Computed values

CsFeMoO5 (P3121); DFT-r2SCAN; largest local moment 3.45 μB; magnetisation μ_0M 0.00 T; energy advantage of parallel spin alignment over the best alternative arrangement -321 meV per magnetic atom
YFeC₂ (Amm2, no. 38); DFT-r2SCAN; G 94 GPa; Young's modulus 234 GPa
TbH₃ (Pm3̄n, no. 223); DFT-r2SCAN; density 7.52 g/cm3; E_hull (compound itself excluded from the hull) 45 meV per atom; vs experiment: TbH3 (hexagonal, P-3c1): density 6.81 g/cm³
ScZn₂Ge₃ (Pmm2, no. 25); DFT-r2SCAN; computed band gap 0.00 eV